r²SCAN predicts that monoclinic ZrW$_{6}$B$_{7}$ [C2/c] (dopants far apart) has a closest separation of the Zr atom pair of 4.398 angstrom.
r²SCAN gives triclinic ZrV$_{9}$Mo$_{2}$Si$_{4}$ [P1] (small pair separation) a closest separation of the Zr atom pair of 2.972 angstrom.
r²SCAN predicts that monoclinic ZrRu$_{17}$ [C2/m] (middle dopant pair) has a closest separation of the Zr atom pair of 3.728 angstrom.